Computed values

With TASK, we obtain for the oxygen vacancy with an added nitrogen atom near the interface of monoclinic HfO2(001) deposited on amorphous SiO2 (m-HfO2 side of interface 1, defect-interface separation 0.7 Å) (remark: one site in one model; shallow levels aren't counted; includes a wider rearrangement of the stack; a more oxidized form may be more stable) a thermodynamically stable charge q with E_F at E_C of monoclinic HfO2 of -1 e.